With r2SCAN+rVV10, we obtain for a free-standing (101̄0) La₂O₃ slab (hexagonal, P-3m1) comprising 4 cation layers (indexed on a 3.9 × 3.9 × 6.1 Å cell, 2×1 cell, with 2 H2O taken up on each face per 48 Å² cell) (remark: not checked against measurements; sensitive to the arrangement of H) a mean bond length of oxygen with 4 cation neighbours on the face of higher vacuum level E_vac of 2.39 Å, an average Bader charge of 4-fold cation-coordinated oxygen at the higher-vacuum-level surface of -1.36 e, a mean bond length of oxygen with 5 cation neighbours on the face of higher vacuum level E_vac of 2.58 Å, an average Bader charge of 5-fold cation-coordinated oxygen at the higher-vacuum-level surface of -1.39 e, an average bond length of OH bonded to 2 cations on the surface with the higher vacuum level of 2.46 Å and an atoms-in-molecules (AIM) charge averaged over OH species bonded to 2 cations on the face with the higher-lying vacuum level of -0.76 e.